DFT results

| formula | symmetry | case | functional | remark | ω$_{max}$(Γ) [cm-1] |
|---|---|---|---|---|---|
| ZrNbRu | I4mm | fixed TaNbRu cell | hybrid DFT (HSE06) | without LO-TO splitting | 306 |
| Ca$_{2}$Au$_{3}$Ga | Pmm2 | - | DFT (PBEsol) | without LO-TO splitting | 207 |
| Hf$_{2}$CAl | R3m | - | MACE-MPA-0 (machine-learned potential) | without LO-TO splitting | 456 |
| MoPd$_{6}$Zn | P4/mmm | - | MACE-MPA-0 (machine-learned potential) | without LO-TO splitting | 211 |
| Al$_{4}$AsSb$_{3}$ | R3m | - | DFT-LDA | without LO-TO splitting | 362 |
| PtIrGe$_{2}$ | Pmc2$_{1}$ | - | SevenNet-l3i5 (machine-learned potential) | without LO-TO splitting | 223 |
| Sr$_{2}$CuSi | Amm2 | - | MACE-MPA-0 (machine-learned potential) | without LO-TO splitting | 254 |
| ZnZrNi$_{2}$ | P4/mmm | - | DFT (r2SCAN) | without LO-TO splitting | 224 |